DFT results

crystal; space group; method; shear modulus [GPa]; Young's modulus [GPa]; observed
chalcopyrite ZnGeP2; I-42d; r2SCAN+rVV10; 55; 137; -
Al₂O₃; P6₁, #169; r2SCAN; 48; 121; "Al2O3 (α (corundum), R-3c): shear modulus = 152 GPa (ceramic, 99.5% alumina, 3.87 g/cm3); Al2O3 (α, R-3c): Young's modulus = 390 GPa (ceramic)"